DFT results

At the HSE level, Ta$_2$CaO$_4$ (Pbcm) shows a net moment of 0.00 μB per atom.
At the r²SCAN level, TiRuO4 (Cmmm) shows a shear modulus of 110 GPa and a Young's modulus of 288 GPa.
At the r2SCAN+rVV10 level, Pt$_2$Ru (P4/nmm) shows a ratio of the second-greatest to the greatest of the three principal plasma energies of 1, a share of sunlight that a flat surface absorbs of 19 %, a transmittance of daylight through a film 10 nm thick of 12 %, a plasmonic quality −ε1/ε2 at 633 nm of 1.08, a reflectance at 633 nm of 80 % and a contrast of the reflectance between polarisations at 633 nm of 4 points.
According to r²SCAN, TiIn$_2$Se$_5$ (C2/m) has a volume of 26.2 Å³ per atom.